{"formula": "PtNi", "sg": "Pmmn", "case": "-2% uniaxial strain along [001]", "xc": "EAM (force field)", "energy relative to the unstrained structure [meV atom⁻¹]": 1.859, "uniaxial tensile stress (negative in compression) [GPa]": -2.446}
{"formula": "In4Ga3P5As2", "sg": "R3m", "xc": "DFT (r2SCAN)", "average volume per atom [Å³/atom]": 19.6}
{"formula": "HfCrNb2C4", "sg": "C2/m", "case": "alternating spin-up and spin-down (001) planes", "xc": "DFT (PBEsol)", "mean density of states in a window of roughly ±0.4 eV centred on EF [states/eV per atom]": 0.445, "maximum local spin moment [μ_B]": 1.698, "energy difference ΔE relative to the ferromagnetically initialised solution [meV per Cr atom]": 49.06}
{"formula": "MgGeO3", "sg": "P4mm", "xc": "rev-vdW-DF2", "lowest zone-center optical phonon frequency (negative if imaginary) [cm-1]": -68.36}
{"formula": "PbZrN2", "sg": "R-3m", "xc": "DFT (LDA)", "remark": "doubtful: the gap is so narrow that the bands may be inverted", "mh* (harmonic average over directions) [mₑ]": 0.338}
{"formula": "Y3PtZn2", "sg": "P-3m1", "xc": "hybrid DFT (HSE06)", "computed band gap [eV]": 0.00}
{"formula": "RhPtNiGa", "sg": "F-43m", "case": "+2.25% biaxial strain in (110), no Poisson relaxation", "xc": "DFT (PBEsol)", "mean density of states in a window of roughly ±0.2 eV centred on EF [states/eV per atom]": 1.180, "mean magnitude of the group velocity on the Fermi surface [10⁵ m/s]": 1.829, "degree of spin polarisation around EF [%]": -67.39, "maximum local spin moment [μ_B]": 0.604, "magnetocrystalline anisotropy energy (positive for an easy axis) [meV atom⁻¹]": 0.005, "MAE density (easy axis if positive) [MJ/m³]": 0.061}
{"formula": "Rh3Zn2In", "sg": "P4/mmm", "xc": "MS0", "remark": "doubtful: the cell isn't fully relaxed", "mean density of states in a window of roughly ±0.2 eV centred on EF [states/eV per atom]": 0.347}